DFT results

1. ordered TaMo₁.₅W₁.₅ in No. 47, 1/1 superlattice: r2SCAN meta-GGA mean distance from Mo to its 8 nearest neighbours 2.761 Å